First-principles data

- TiNbO4 (Cmmm), (100) surface, 16.6 Å film: MACE-MPA-0 (machine-learned potential) γ$_{surf}$ 0.58 J/m²
- Fe$_3$NiB$_2$ (Fmm2): MACE-MPA-0 (machine-learned potential) B$_0$ 224 GPa
- TaNb2VO10 (P-4): GGA-PBEsol lattice parameter a 6.846 Å, c-axis lattice parameter 4.054 Å
- iron(II) oxide (Fm$\bar{3}$m): revPBE total magnetic moment per atom 2.00 μB/atom
- hcp Cd (P63/mmc), (0001) surface, 10.6 Å film: r²SCAN (remark: doubtful) electronic density of states near the Fermi level (within about 0.2 eV) 0.225 states/eV per atom
- Li$_2$Ga, (010)-oriented film, roughly 9 angstroms thick: GGA-PBE (remark: doubtful) electronic density of states near the Fermi level (within about 0.2 eV) 0.438 states/eV per atom
- Pt$_2$Ni$_3$(001) surface (C2/m), film 4.2 angstroms in thickness: PET-OMat-S (machine-learned potential) γ$_{surf}$ 2.15 J/m²
- YInGa$_2$Al$_2$N$_6$ (P1): rev-vdW-DF2 V/N 12.8 Å³/atom
- rocksalt strontium oxide(001) surface, film 15.6 angstroms in thickness: GGA-PBE valence band maximum below the vacuum level 3.59 eV
- rucklidgeite (PbBi$_2$Te$_4$), nanosheet, 2-layer-thick film: r²SCAN+rVV10 CBM depth below vacuum 4.39 eV
- cobalt(001) surface (Fd$\bar{3}$m), film 6.0 angstroms in thickness: MEAM (force field) γ$_{surf}$ 2.04 J/m² [measured: Co (phase not stated): mean surface energy 1.95 J/m² (at melting point)]
- PtCuAl (Ima2), (010) surface, 13.1 Å film: GGA-PBE E$_{vac}$ − E$_F$ 4.68 eV
- beta-silicon nitride(0001) surface (P6$_3$/m), film 7.3 angstroms in thickness: PBEsol+D3(BJ) CBM depth below vacuum 3.97 eV [measured: Si3N4 (amorphous): electron affinity 2.1 eV]
- HfVO$_4$(001) surface (P2$_1$), film 5.0 angstroms in thickness: r²SCAN (remark: doubtful: it includes the strain energy of another functional's geometry) γ$_{surf}$ 2.61 J/m²
- hafnium monosilicide, (100)-oriented film, roughly 10 angstroms thick: r²SCAN electronic density of states near the Fermi level (within about 0.2 eV) 0.456 states/eV per atom
- silver(001) surface (Fm$\bar{3}$m), film 14.2 angstroms in thickness: MEAM (force field) γ$_{surf}$ 0.97 J/m² [measured: Ag (Fm-3m): mean surface energy 1.12 J/m² (polycrystal)]
- zincblende niobium nitride(110) surface (F$\bar{4}$3m), film 10.1 angstroms in thickness: GGA-PBE γ$_{surf}$ 0.88 J/m²
- Mo$_3$SnTe$_8$ (Pm), nanosheet, 2-layer-thick film: r²SCAN+rVV10 (remark: doubtful) E$_{vac}$ − E$_F$ 4.76 eV
- CsRbSnI6 (F-43m), neutral Rb-on-Cs antisite, 36-atom cell, from the pure elements: GGA-PBEsol ΔE$_f$ 0.28 eV
- Sn$_3$GeO$_8$ (Immm), substitutional antimony on the tin site (site 2 of 2), substitution level 1/6: GGA-PBE lattice parameter a 6.363 Å, length of lattice vector b 6.731 Å, c-axis lattice parameter 6.772 Å, mean dopant-site bond length (CN = 6) 2.057 Å, relative change in mean atomic volume 1.546 %
- Sr2RuSnO6 (I4/m), N substituting for O (4-fold site), 16.7% N: GGA-PBE (remark: not the ground state) electronic density of states near the Fermi level (within about 0.4 eV) 0.268 states/eV per atom, spin polarisation near the Fermi level 9.55 %, net spin magnetic moment per cell 2.817 Bohr magnetons, maximum local spin moment 1.634 Bohr magnetons
- rock-salt HfN (Fm-3m): GGA-PBEsol (remark: doubtful) electronic density of states near the Fermi level (within about 0.4 eV) 0.282 states/eV per atom
- Pb$_4$SnGe (P4/mmm): GGA-PBE V/N 33.4 Å³/atom
- ZrTiSn2S8 (P3m1), Ga substituting for Sn (site 2 of 2), 1 in 6: HSEsol calculated maximum bandgap in the neighbourhood of the Fermi energy 0.426 eV, calculated gap between the highest occupied and lowest unoccupied levels 0.000 eV
- Ga$_4$AlAs$_2$PSb$_2$ (Cm): PET-OMAD-S+D3(BJ) (machine-learned potential) V/N 23.5 Å³/atom
- ZrTiCu$_2$ (P4/mmm): MACE-MPA-0 (machine-learned potential) formation energy from the elements -0.09 eV atom⁻¹
- tricobalt tetrasulfide (I4$_1$/amd), substitutional iron on the cobalt site (6-fold site), substitution level 1/12: r²SCAN (remark: doubtful: the cells may differ in a second way, such as a distortion that only some of them made, so their differences needn't come from the stated change) substitution energy E$_{sub}$ -0.84 eV
- MgFeF4, (100) film, about 10 Å thick ({110} on the underlying tetragonal axes), with Cl for the outermost F: r²SCAN E$_{vac}$ − E$_F$ 5.93 eV
- W$_3$Ge$_2$Si$_4$ (C2/m): MACE-MPA-0 (machine-learned potential) V/N 14.1 Å³/atom
- GeSiO$_4$(010) surface (Cmmm), film 12.4 angstroms in thickness: r²SCAN (remark: doubtful: it includes the strain energy of another functional's geometry) γ$_{surf}$ 1.28 J/m²
- zincblende TlBi(110) surface, film 14.5 angstroms in thickness: PBEsol+D3 (remark: doubtful: it includes the strain energy of another functional's geometry) γ$_{surf}$ 0.39 J/m²
- Hf5Nb3N8 (P2/m), neutral Nb vacancy (site 1 of 2), 32-atom cell, from the pure elements: GGA-PBE ΔE$_f$ 0.51 eV